Computed values

α-Cr by r2SCAN+rVV10 -> density of states within about 0.2 eV of the Fermi level 0.609 states/eV per atom, mean Fermi velocity 5.687 10⁵ m/s
B27 FeB, cobalt replacing iron (Co_Fe), 25% Co by DFT-PBE -> lattice constant a 5.368 Å, lattice constant b 2.971 Å, lattice constant c 3.967 Å, mean distance from the doped site to its 7 nearest neighbours 2.118 Å, change in volume per atom -0.523 %
ordered In0.25Ga0.5Al0.25Sb0.5As0.5 (Cm) by PET-OMAD-S (machine-learned potential) -> bulk modulus 53 GPa
B1 HfC(001), 7.0 Å film by PET-OMat-S (machine-learned potential) -> surface energy 1.7 J/m² [experiment: HfC (phase not stated): mean surface energy = 1.825 J/m² (1773 K, multiphase equilibrium)]
Tl3Br2I (P-6m2), neutral oxygen interstitial (O_i), 24-atom cell by DFT-PBEsol -> largest shift of a host atom 0.909 Å
ordered Mg0.5Cd0.5S(11-20) (P3m1), 4.1 Å film by PBE0@PBE -> electron affinity 2.9 eV
ordered In0.4Al0.6P0.8As0.2(11-20) (R3m), 8.0 Å film by DFT (LDA) -> calculated band gap 1.3 eV
ordered Ga0.5Al0.5N(11-20) (P3m1), 4.7 Å film by DFT-PBE -> ionization potential 5.5 eV
Ca2SbBr(11-20) (P-6m2), 10.6 Å film by DFT-PBEsol -> mean distance to the nearest neighbour 3.020 Å, distance between the film's outermost nuclei 8.778 Å, shortest distance between two atoms 3.008 Å
ordered Sn0.5Ge0.5(0001) (R-3m), 14.3 Å film, hydrogen-capped by DFT-PBE -> distance between the film's outermost nuclei other than H 11.34 Å, shortest distance between two atoms other than H 2.489 Å
brookite TiO2 (Pbca), (010) surface, 9.2 Å film by PBEsol+U (remark: doubtful: it includes the strain energy of another functional's geometry) -> surface energy 1.3 J/m² [experiment: TiO2 (brookite, Pbca): mean surface energy = 1 J/m² (calorimetry)]
SnGeSb2Te5 (Cm), (010) surface, 6.2 Å film by DFT-PBE -> electron affinity 3.8 eV
rock-salt ZrN(001) (Fm-3m), 9.1 Å film by rev-vdW-DF2 -> density of states within about 0.2 eV of the Fermi level 0.466 states/eV per atom
Nb2Si3C5 (Imm2), B substituting for C (site 3 of 3), 10% B by DFT-r2SCAN -> lattice constant a 3.170 Å, lattice constant b 16.36 Å, lattice constant c 4.657 Å, mean distance from the doped site to its 4 nearest neighbours 2.088 Å, change in volume per atom 1.641 %
Pt2GeSi (Pmn21) by PET-OMAD-S (machine-learned potential) -> bulk modulus 175 GPa
r-BN (R3m), 2D slab, 3 layers by DFT (LDA) -> cleavage energy 0.2 J/m²
In4Al4As3PBi4 (Imm2) by PET-OMat-S (machine-learned potential) -> volume 31 Å³ per atom
Si3H, 2D slab by HSE06@PBE -> ionization potential 5.0 eV
PdNb2S3Se3 (Cm), sheet, 1 layer by r2SCAN+D3(BJ) -> cleavage energy 0.4 J/m²
Ti2SO (Imm2) by DFT-PBEsol -> volume 12 Å³ per atom
ordered Mg0.2Zn0.8O (Cm), neutral zinc vacancy (V_Zn) (site 4 of 4), 30-atom cell, from the pure elements by DFT-PBE -> formation energy 5.4 eV
PtK2Cl4 (P4/mmm), selenium replacing chlorine (Se_Cl), 1 in 16 by DFT-PBEsol -> net spin moment of the cell 1 μB, largest spin moment on one atom 0.282 μB
Zr2CN (P4/mmm), hafnium replacing zirconium (Hf_Zr) (next to 2 C and 4 N), 1 in 16 by PET-MAD-S 1.6 (machine-learned potential) -> substitution energy 0.0 eV
CdPt3(111) (Pm-3m), 9.2 Å film by DFT-r2SCAN -> density of states within about 0.2 eV of the Fermi level 0.990 states/eV per atom